orthorhombic Co6GaAl5(001) surface [Cmmm], top layer 3 Co, then 3 Al and, on the other side, top layer GaAl2, then 3 Co | r²SCAN | average surface energy 2.74 J m⁻² | mean tensile surface stress τ (in-plane average) 3.6 N/m
orthorhombic VAu5(110) surface [Cmmm], top layer Au, then V and, on the other side, top layer Au, then Au and Au | r²SCAN | average surface energy 1.17 J m⁻² | mean tensile surface stress τ (in-plane average) 1.6 N/m